Calculated properties

* rock-salt PbSe (Fm-3m), interstitial Al: r2SCAN+rVV10 minimum Al–Se interatomic distance in charge state +3 2.40 angstrom